{"formula": "splitting of Mo(CO)6* into co-products Mo(CO)5* and CO* on the (321) face of molybdenum", "xc": "harmonic transition-state theory on RPBE//rev-vdW-DF2", "remark": "no saddle, as the path falls straight to the products", "lg(k_fwd/s⁻¹) at 200 °C": 10.6, "lg(k_fwd/s⁻¹) at 300 °C": 11.1, "lg(k_fwd/s⁻¹) at 400 °C": 11.4, "log10 of the reverse rate coefficient in s⁻¹ per surface site at 300 °C, for unit coverages of the reacting species": 2.9, "log10 of the reaction probability per incident gas molecule at 300 °C": 0.0}
{"formula": "formation of cyclo[C(CH2CH3)CH2CH2CH2CH]* and H* from cyclo[C(CH2CH3)CH2CH2CH2CH2]* on the CoAl(110) facet with Al/Co termination", "xc": "RPBE//rev-vdW-DF2", "remark": "no saddle, as the path falls straight to the products", "E_max(proposed path) − E(adsorbed reactant) [eV]": 0.15}
{"formula": "CaTiO3 crystallized in a perovskite lattice", "case": "(110) film at 0% biaxial strain, space group P-1, pseudocubic axes a ≤ b", "xc": "r2SCAN+rVV10", "remark": "this method missed its lab check; r2SCAN+rVV10 missed a lab check of how strain shifts anatase's soft mode", "ω_soft (E ∥ a) [1/cm]": 76, "soft-mode frequency ωs in the b direction [1/cm]": 60, "soft-mode frequency along the c axis [1/cm]": 60, "relative weight of the soft mode in the phonon part of the permittivity (E ∥ a)": 0.42, "soft-mode fraction of the ionic dielectric constant along b": 0.78, "soft-mode fraction of the ionic dielectric tensor component ε_ion,cc": 0.39}
{"formula": "N dangling bond (backed by three Si) near the interface of Si3N4 on Si(111)", "case": "5.1 Å into the amorphous Si3N4 from interface 1", "xc": "TASK", "remark": "one site in one model; shallow levels aren't counted", "charge state of lowest formation energy over the whole Si band gap [e]": -1}
{"formula": "hydrogen interstitial defect in a-Ga-Zn-O, Ga/Zn = 1/1", "case": "162-atom sample no. 5, Fermi level at the conduction band minimum, against ½H2", "xc": "DFT (r2SCAN)", "remark": "a learned potential made the glass; the activation energy is too high, to judge by measurements", "combined formation (lowest) and long-range migration energy, E_f + Eb, in the +1 charge state [eV]": 0.59}
{"formula": "InGaZnO4 (amorphous, low density, 4.75 g/cm³)", "case": "Zn atom (bonded to 3 O; 3.12 Å from the defect) at interstitial H (charge -1; as a hydroxyl; nearest metals Zn at 2.6 Å, In at 2.8 Å, In at 2.8 Å, Zn at 2.9 Å and Zn at 3.1 Å)", "xc": "LAK on r2SCAN geometries", "remark": "such values missed their lab check; a learned potential made the glass; it may ionize in a larger cell; metals trap two of the electrons, and in HSE06 such forms are almost never as stable as charge +1", "C_Q(⁶⁷Zn) [MHz]": 49.1}
{"formula": "tetragonal polymorph of ZrO2 (P42/nmc) with 3.12% of its cation sites taken by Lu and 3.12% by Ta", "case": "stress-free, one quasi-random Zr30LuTaO64 cell", "xc": "HSE06 on r2SCAN+rVV10 geometries", "remark": "the same calculation in r2SCAN+rVV10 missed its lab check", "energy relative to the polar orthorhombic Pca2_1 phase [meV per formula unit]": 31.0}
{"formula": "zincblende SiGe", "case": "iridium dopant on a silicon site, an ordered alloy, in its lowest form at each charge", "xc": "hybrid DFT (HSE06)", "remark": "not checked against measurements", "ΔE^f (q = +1, EF = Ev, hydrostatic, ΔV/V0 = -1.5%) [meV]": -2, "ΔE^f (q = +1, EF = Ev, hydrostatic, ΔV/V0 = +1.5%) [meV]": 4, "change in defect formation energy at -2% biaxial strain in the (001) plane, most favorable orientation, charge state +1, Fermi level at the VBM [meV]": 79, "change in defect formation energy at +2% biaxial strain in the (001) plane, most favorable orientation, charge state +1, Fermi level at the VBM [meV]": 166, "strain-induced shift in formation energy for the lowest-energy defect orientation, uniaxial stress along [110], -1% strain, q = +1, EF = E_VBM [meV]": 68, "strain-induced shift in formation energy for the lowest-energy defect orientation, uniaxial stress along [110], +1% strain, q = +1, EF = E_VBM [meV]": 41}
{"formula": "CO adsorbed on amorphous SiO2 with 4.1 F per nm²", "case": "coverage 0.69 per nm², intact", "xc": "r2SCAN+rVV10", "remark": "one small patch, and a learned potential made the glass; the surface is metastable, as it has a lower form", "net charge of the adsorbed species by Bader partitioning [e]": 0.00, "adsorption-induced vacuum level shift [eV]": -0.01}
{"formula": "SrNi2Ge", "sg": "P63/mmc", "case": "r2SCAN structure", "xc": "LAK", "G/A (ballistic) across (0001) [×10¹⁵ S/m²]": 0.191, "G/A (ballistic) across (10-10) [×10¹⁵ S/m²]": 0.864, "G/A (ballistic) across (11-20) [×10¹⁵ S/m²]": 0.856, "G/A (ballistic) across (10-11) [×10¹⁵ S/m²]": 0.820}
{"formula": "clean TiN(100) surface after uptake of 2.8 O atoms/nm²", "case": "removal of one surface atom as NO(g), 0.71 nm² cell", "xc": "RPBE//r2SCAN+rVV10", "remark": "not checked against measurements; a rebuilt layer, which a real surface needn't reach; an upper bound", "removal energy of the most easily removed site found, with surface species providing any ligands [eV]": 5.91}
{"formula": "adlayer of MoCp on Mo/N-terminated β-Mo2N(001)", "case": "1.08 nm² cell", "xc": "rev-vdW-DF2", "remark": "a forced packing, past saturation", "Φ at 5.6 adsorbates per nm² [eV]": 3.96, "average net Bader charge on each adsorbate at 5.6 nm^-2 [e]": 0.07}
{"formula": "pristine iridium (111) substrate", "case": "Cl atom (in Cl3Si; bonded to Si, and to Ir of the surface) of reacted SiCl4 (split into Cl3Si (on Ir) and Cl (on Ir)), coverage 0.98 per nm²", "xc": "r2SCAN ΔSCF on r2SCAN+rVV10 geometries", "remark": "its lab check passed, but had no case like this; other products may be lower", "Cl 2p3/2 BE (vs. EF, one-point calibration to experiment) [eV]": 198.88}
{"formula": "gaseous TiCl(NH2)", "case": "name: amidochlorotitanium", "xc": "ωB97M-V//ωB97X-D3(BJ)", "remark": "not checked against measurements", "IP_vert [eV]": 7.39, "IE_ad [eV]": 7.18, "E(neutral) − E(anion) with both at the neutral equilibrium geometry [eV]": 0.76, "EA (adiabatic) [eV]": 0.88, "vertical detachment energy of the anion [eV]": 0.91}
{"formula": "otherwise H-covered 4H-SiC(000-1) with bilayer steps", "case": "reaction C3H8(g) → CH(CH3)2* + H* (dissociative adsorption) at two neighbouring atoms of a step's edge (bare Si and bare Si), 2.62 nm² cell", "xc": "HSE06-D3(BJ)//r2SCAN+rVV10", "remark": "r2SCAN+rVV10 missed its lab check on barriers; a spin crossing wasn't calculated; a structure isn't fully relaxed", "surface reaction barrier from the adsorbed reactant, E_act [eV]": 0.93, "overall barrier height, largest energy difference between any state and a later, higher one [eV]": 0.93}
{"formula": "amorphous indium gallium zinc oxide with an atomic ratio of In:Ga:Zn = 10:1:1", "case": "O atom (bonded to 3 In and 1 Zn; 3.13 Å from the defect) at an O vacancy holding one H (charge -1; as H on metal; the missing O was bonded to 3 In and 1 Zn; nearest metals In at 1.7 Å, In at 2.0 Å, In at 2.3 Å, In at 3.5 Å and In at 3.9 Å)", "xc": "LAK on r2SCAN geometries", "remark": "such values missed their lab check; a learned potential made the glass; it may ionize in a larger cell; metals trap two of the electrons, and in HSE06 such forms are almost never as stable as charge +1; the sign means little, as η is near 1", "¹⁷O quadrupole coupling constant (C_Q) [MHz]": -2.19}
{"formula": "O vacancy that has trapped two H in amorphous In–Ga–Zn oxide of composition In:Ga:Zn = 3:2:1", "xc": "HSE06 (relaxed in HSE06)", "remark": "a learned potential made the glass; not checked against measurements", "site-to-site variation (standard deviation) of the reaction energy per H, vacancy (q = 0) filled from H2 gas to give the filled vacancy (q = 0), Fermi level at CBM [eV]": 0.24, "site-to-site variation (standard deviation) of the reaction energy per H, vacancy (q = +2) filled from H2 gas to give the filled vacancy (q = 0), Fermi level at CBM [eV]": 0.28}
{"formula": "an intermediate of the gas-phase reaction HfCl4 + SiH3OSiOSiH3 → Hf(SiCl(OSiH3)2)Cl3", "case": "singlet, with both the old and the new bonds; second reactant: a molecular model of a twofold Si, which is a silylene; surface modeled: silica", "xc": "PBE0-D3(BJ)//ωB97X-D3(BJ)", "remark": "not checked against measurements", "relative enthalpy at 298 K (vs. separated reactants) [kJ/mol]": -97.4}
{"formula": "zinc-blende InAs", "sg": "F-43m", "case": "Li on In's site, charge -2, no free-carrier scattering, 1e20 defects/cm³, 300 K, relaxation-time approximation", "xc": "r2SCAN + T-matrix and Boltzmann transport", "remark": "this method missed its lab check on dopants that give free carriers; the defect's scattering is probably a little low; the change in the bonds probably reaches beyond the atoms calculated; the host's gap nearly or wholly closes in this functional", "vibrational frequency below which modes carry 50% of the phonon heat flux [THz]": 0.86, "mean free path below which phonons carry 50% of the heat [nm]": 370}
{"formula": "the gas-phase dissociation ReO2Br⁺ → ReO2⁺ + Br", "xc": "ωB97M-V//ωB97X-D3(BJ)", "remark": "not checked against measurements; a ground state's spin is unsure", "dissociation energy (T = 0 K) [eV]": 3.66}
{"formula": "LaRh2B2C", "sg": "I4/mmm", "case": "r2SCAN structure", "xc": "PBEsol + Boltzmann transport with a constant mean free path", "remark": "the same calculation in r2SCAN missed its lab check", "apparent Hall density at T = 295 K based on the magnitude of the average RH [×10²² cm⁻³]": 2.87, "ratio of Hall mobility to mean free path (in nm) at 295 K [cm²/(V s)]": 1.58}
{"formula": "P21/c HfO2 with 6.25% of the cations replaced by Sc, charge-balanced by O vacancies at 1.56% site concentration", "case": "clamped to the polar phase's (001) plane at +3% biaxial strain, in its own lowest orientation, one quasi-random Hf30Sc2O63 cell", "xc": "DFT (PBEsol)", "remark": "not checked against measurements", "shortest lattice parameter of the pseudocubic cell [angstrom]": 5.078, "intermediate-length cell edge in the pseudocubic setting [angstrom]": 5.168, "longest pseudocubic lattice parameter [angstrom]": 5.378}
{"formula": "interstitial Al in densified vitreous SiO2", "case": "charge +1, Fermi level at mid-gap, mean over cells' lowest sites", "xc": "r2SCAN+rVV10 on r2SCAN geometries", "remark": "not checked against measurements; the glass is a bond-switching model", "solution energy relative to bulk Al [eV]": 0.45, "E_sol (ref. free Al atom) [eV]": -3.28}
{"formula": "the aqueous cleavage of the Si-Si bond of SiF-Si across the dimer of a nine-atom cage cut from Si(100) and capped with H (a cluster model of silicon) by water", "case": "3 further explicit waters, in pure water, direct path with no adduct", "xc": "r2SCAN-D4/SMD//B3LYP-D4", "remark": "this method missed its lab check; the change with temperature is unreliable; a lower path may exist", "log10 of the Eyring rate constant per bond (s⁻¹) in pure water at 80 °C": -0.5, "log10 of the Eyring rate constant per bond (s⁻¹) in pure water at 160 °C": 0.4}